{"compound": "tetragonal MgHgSn2P4", "space_group": "I-4, tetragonal", "method": "r²SCAN", "remark": "the crystal is unstable", "exothermicity of the O2 uptake reaction [eV per molecule]": 9.90}
{"compound": "MgMoN2", "space_group": "P63/mmc", "method": "r²SCAN", "exothermicity of the O2 uptake reaction [eV per molecule]": 5.98, "O2 mass uptake (step 1) [%]": 10.8}
{"compound": "Cu2ZnGeTeS3", "space_group": "Cm", "method": "r²SCAN+rVV10", "remark": "the crystal is unstable", "exothermicity of the O2 uptake reaction [eV per molecule]": 7.54}
{"compound": "Ag3AsSe3", "space_group": "R3c", "method": "r²SCAN", "remark": "the crystal is unstable", "exothermicity of the O2 uptake reaction [eV per molecule]": 3.81}
{"compound": "orthorhombic ScAlTe3", "space_group": "Ama2, orthorhombic", "method": "r²SCAN+rVV10", "remark": "the crystal is unstable", "exothermicity of the O2 uptake reaction [eV per molecule]": 9.84}
{"compound": "monoclinic Rb2Lu4Cu4S9", "space_group": "C2/m, monoclinic", "method": "r²SCANh", "exothermicity of the O2 uptake reaction [eV per molecule]": 5.54, "O2 mass uptake (step 1) [%]": 2.3}
{"compound": "Ca2CdP2", "space_group": "Cmc21", "method": "r²SCAN", "exothermicity of the O2 uptake reaction [eV per molecule]": 8.57, "O2 mass uptake (step 1) [%]": 3.1}
{"compound": "rhombohedral ScWN3", "space_group": "R3c, rhombohedral", "method": "r²SCAN", "remark": "the crystal is unstable", "exothermicity of the O2 uptake reaction [eV per molecule]": 7.36}
{"compound": "rhombohedral Bi2TeS2", "space_group": "R3m, rhombohedral", "method": "r²SCAN+rVV10", "remark": "the crystal is unstable", "exothermicity of the O2 uptake reaction [eV per molecule]": 4.16}